When interstitial O near the interface of amorphous La2O3 on amorphous SiO2 (4.4 Å into the amorphous La2O3 from interface 1, bonded to 2 La + 1 Si at charge +2, bonded to 2 La + 1 Si at charge -2) is calculated with DFT-r2SCAN (remark: one site in one model; includes a wider rearrangement of the stack; the defect moves or rebonds away from this site; its depth differs with its charge; the same calculation in HSE06 missed its lab check), the effective correlation energy U (charge -1) is -1.23 eV.

We ran DFT-HSE06 on H_i near the a-HfO2/a-SiO2 interface (host a-SiO2, depth from interface 1: 3.4 Å, bonded neighbors: 1 O at q = +1, 1 Si at q = -1) (remark: one site in one model; this method missed its lab check) and found that its effective correlation energy U (charge 0) is -3.24 eV.